crystal; symmetry; case; functional; surface energy σ [J m-2]
La₅CuBi₃(0001) surface; P6₃/mcm; -; r2SCAN; 0.77
CrB-type YGe(101) surface; -; -; r2SCAN; 1.03
D022 TaGa₃(101) surface; -; -; LDA; 1.52
Nb5V2; I4/mmm; (103) surface; r2SCAN; 2.33
Cu₄TiTe₄(101) surface; I4̄2m; -; r2SCAN; 0.45
Cd₈Al₈Sb₇AsTe₈(321) surface; P1; -; r2SCAN; 0.42
Ta₃MoCo₂(101) surface; Fmm2; without spin polarization; r2SCAN; 3.06
PaZr₂(150) surface; Cmcm; -; r2SCAN+rVV10; 2.03